DFT results

Within r²SCAN+rVV10 on rev-vdW-DF2 geometries, an ordered monolayer of the carboxylic acid C13H10O2 (R-COOH → RCOO* + ½ H2, R = biphenyl-4-yl) on bare (110) surface of RuAl (areal density 3.19 nm⁻², 2-molecule supercell) (remark: not checked against measurements; r2SCAN+rVV10's magnetism here may be an artefact) is found to have a reaction energy per molecule (from the uncoated surface and the gas, negative if favourable) of -1.95 eV and a work function of the uncoated surface of 4.82 eV.
An N atom (bonded to 1 B at 1.50 Å and 2 Si at 1.75 to 1.78 Å; bonded to the added B; 5.2 Å into the amorphous Si3N4 from the interface) at a Si dangling bond (backed by three N) with B in place of the Si (charge 0; 6.6 Å into the amorphous Si3N4 from the interface) in a stack of SiO2-on-Si3N4 structure was studied in DFT-HSE06 (remark: one small model of the interface), where its intrinsic-atomic-orbital (IAO) charge of N (ground state) equals -0.93 e.
Within DD-r²SCAN, Pt on Zr's site in monoclinic ZrO2 (P21/c) (net spin 1 μB at charge +1 and 0 μB at charge 0) (remark: the host also self-traps holes; such barriers missed their lab check, and real ones can be far lower) is found to have a Marcus capture barrier (hole capture at charge 0) of 0.01 eV.
Cl/GaAs(110) with 3.0 Cl atoms nm⁻² adsorbed on the originally clean surface (surface unit cell of 1.35 nm²) was studied in r²SCAN+rVV10 (remark: a rebuilt layer, which a real surface needn't reach; from a provisional projection), where its mean Cl-Ga ICOHP (added Cl bonded to 1 Ga) equals -6.74 eV and its mean Cl-Ga bond order ICOBI (added Cl bonded to 1 Ga) equals 0.92.
Within rev-vdW-DF2, the band of the bend of OH bonded to two Zn (the lower in wavenumber of 2 such; one mode per cell) at the reacting site after the step O-H* + MoO2Cl2 → O-MoO2Cl* + HCl on amorphous InGaZnO4 surface carrying 6.9 × 10¹⁴ OH/cm² (1.2 nm² supercell) (remark: not checked against measurements; one small patch, and a learned potential made the glass; the product may have lower forms) is found to have an infrared intensity (per cell, field normal to the surface) of 0.0 km/mol.
Within LC-ωPBE-D3(BJ)/SMD//B3LYP-D4, the cleavage of the Zr–O bond by aqueous OH⁻ in the Zr(OH)3-OZr(OH)3 cluster model of ZrO2 (with 2 extra water molecules treated explicitly, 1 mol L⁻¹ etchant, via hydrolysis) (remark: this method missed its lab check; the change with temperature is unreliable; the metal has fewer neighbors than in many solids, so may react far more easily than its film; the metal may hold too few waters; ωB97M-V's barriers on metals are below measured ones; forms with a further bridge, which can be much lower, were left out) is found to have a log10 of the Eyring rate per bond in s⁻¹ (80 °C, 1 mol/L of etchant) of 5.6.
Within PBE0-D3(BJ) on r²SCAN+rVV10 geometries, one H2O molecule in amorphous SnO2 (remark: not checked against measurements; a learned potential made the glass; for the intact gas, which may also react with the glass) is found to have a solution energy at the lowest site (from the free gas, negative if bound, median over 5 cells) of -0.79 eV.
Within r²SCAN ΔSCF on HSE06 geometries, an O atom (bonded to 1 Si at 1.62 Å and 1 Hf at 2.06 Å with an angle of 137°; 2.1 Å from the defect's centre; 0.3 Å into the amorphous HfO2 from the SiO2/HfO2 interface nearest the channel's upper face) at an O vacancy (charge +2; 0.9 Å into the amorphous HfO2 from the SiO2/HfO2 interface nearest the channel's upper face) in a stack of HfO2/SiO2 on Si(110) (remark: atoms' shifts narrowly missed their lab check; one small model of the interface; includes a wider rearrangement of the stack; a final state kept from drawing electrons into an empty level; includes this model's interface dipole) is found to have a core-level O 1s binding-energy shift (relative to the mean line inside the amorphous SiO2 on the channel's upper face without the defect) of -0.82 eV.